First-principles data

When MnPtTe2 [Pmma] (-1% uniaxial strain along [100]) is calculated with vdW-DF-cx, the magnetic moment per atom is 0.8 Bohr magnetons per atom.